DFT results

## elementary step cyclo[C(C(C)(CH2))CHCHC(CH2)CHCH]* + O* -> cyclo[C(C(C)(CH))CHCHC(CH2)CHCH]* + OH* on the Ru(0001) surface
optB88-vdW//rev-vdW-DF2 results
remark: not checked against measurements
reaction energy with each species adsorbed separately: 0.98 eV